formula & space group & system & functional & density of states within about 0.4 eV of the Fermi level [states/eV per atom] \\
\hline
Pd5CuIn2 & Pbam, No. 55 & neutral nitrogen interstitial, periodic cell with 32 atoms & SG4 & 0.356 \\
RuNiCu2Al4 & Amm2, No. 38 & cadmium substituting for aluminum (site 1 of 2), 1 of 16 replaced & optB88-vdW & 0.316 \\
Mo15SiSb11 & Cm & - & r²SCAN & 0.542 \\
Ba2NiO4 & I4/mmm, No. 139 & neutral barium self-interstitial, periodic cell with 35 atoms & HSE06 & 0.117 \\
LaIrZn & Pnma, No. 62 & - & HSE06 & 0.428 \\
RuCoZn6 & Pmm2 & - & BEEF-vdW & 0.450 \\
WMo2VSe8 & Pmm2, No. 25 & neutral hydrogen interstitial, periodic cell with 24 atoms & LDA & 0.262 \\
Sc4RhPt2Pd & R-3m, No. 166 & zinc substituting for platinum, 1 of 8 replaced & BEEF-vdW & 0.644 \\